Simulation summary

With r2SCAN meta-GGA, we obtain for a (1 0 0) slab of Sc$_2$FeRh$_5$B$_2$ in No. 127 (terminated by Sc over Rh) a vacuum work function of 4.17 eV. With r2SCAN meta-GGA, we obtain for the (10-11) surface of hexagonal Mn3Sn in P63/mmc (ending in 2 Mn over MnSn) a vacuum work function of 3.98 eV. With r2SCAN meta-GGA, we obtain for a (0001) slab of Zr$_3$Ru$_4$Sb in No. 166 (terminated by Sb over Ru) a vacuum work function of 4.40 eV. With r2SCAN meta-GGA, we obtain for the (110) surface of KCr4O8 in I4/m (ending in half a plane of K over O) a vacuum work function of 4.14 eV. Calculations on a (1 0 0) slab of Sc$_3$Rh$_5$B$_2$ in No. 127 (terminated by Sc over Rh) with r2SCAN meta-GGA yield a vacuum work function of 4.13 eV. Calculations on a (0 0 1) slab of NaYbP$_2$S$_6$ in No. 2 (terminated by S (out of PS) over S and P) with r2SCAN+rVV10 yield a vacuum work function of 4.31 eV. With r2SCAN meta-GGA, we obtain for a (1 0 0) slab of La$_2$Mo$_2$O$_7$ in No. 58 (terminated by O over La) a vacuum work function of 3.71 eV. Calculations on the (001) surface of V2FePt3 in Cmmm (ending in 3 Pt over V2Fe) with r2SCAN meta-GGA yield a vacuum work function of 4.84 eV. Calculations on the (0001) surface of V5Ga2C3 in R-3m (ending in V over C) with r2SCAN meta-GGA yield a vacuum work function of 4.61 eV. With r2SCAN meta-GGA, we obtain for a (101)-oriented ErCu2Si2 surface in I4/mmm (terminated by half a plane of Er, with Cu beneath) a vacuum work function of 3.26 eV. With r2SCAN meta-GGA, we obtain for a (1 0 0) slab of CoNi$_5$ in No. 12 (terminated by 2 Ni over CoNi) a vacuum work function of 4.75 eV. Calculations on the (001) surface of BaSb2 in P21/m (ending in Sb over Sb) with r2SCAN+rVV10 yield a vacuum work function of 5.05 eV. Calculations on the (001) surface of Y4MgZn3 in Pmmm (ending in Zn over Y) with r2SCAN meta-GGA yield a vacuum work function of 3.56 eV. Calculations on a (1 1 1) slab of Ca$_2$BiPtO$_6$ in No. 14 (terminated by O over 3 O, O and Ca) with r2SCAN meta-GGA yield a vacuum work function of 5.28 eV. With r2SCAN meta-GGA, we obtain for a (1 0 0) slab of Y$_5$Mg$_4$Al in No. 123 (terminated by 5 Y over Mg$_4$Al) a vacuum work function of 3.06 eV. With r2SCAN meta-GGA, we obtain for a (11-20) slab of Y$_3$PdPt$_2$In$_3$ in No. 189 (terminated by a half-occupied layer of In over 2 Y) a vacuum work function of 3.08 eV. Calculations on a (1 1 0) slab of Sc$_3$Zn$_3$O in No. 227 (terminated by Zn over 2 Sc) with r2SCAN meta-GGA yield a vacuum work function of 3.34 eV. Calculations on the (10-11) surface of Ti2PbC in P63/mmc (ending in Ti over C) with r2SCAN meta-GGA yield a vacuum work function of 3.31 eV. With r2SCAN meta-GGA, we obtain for a (1 1 0) slab of GdAl in No. 63 (terminated by a half-occupied layer of Gd over a half-occupied layer of Gd and Al) a vacuum work function of 3.15 eV. With r2SCAN meta-GGA, we obtain for a (1 1 0) slab of Ta$_3$Al$_2$C in No. 213 (terminated by 2 Ta over 2 Al) a vacuum work function of 4.23 eV. Calculations on a (10-14) slab of YZrAs$_2$ in No. 166 (terminated by YZrAs$_2$ over YZrAs$_2$) with r2SCAN meta-GGA yield a vacuum work function of 3.51 eV. With r2SCAN meta-GGA, we obtain for a (0 0 1) slab of CaV$_4$O$_8$ in No. 8 (terminated by a half-occupied layer of O over O and Ca) a vacuum work function of 3.74 eV. With r2SCAN meta-GGA, we obtain for the (20-1) surface of Lu2Cr2C3 in C2/m (ending in C over Cr) a vacuum work function of 4.37 eV. Calculations on a (1 0 1) slab of Sc$_2$Zr$_3$C$_4$ in No. 12 (terminated by Sc$_2$Zr$_3$C$_4$ over Sc$_2$Zr$_3$C$_4$) with r2SCAN meta-GGA yield a vacuum work function of 3.54 eV.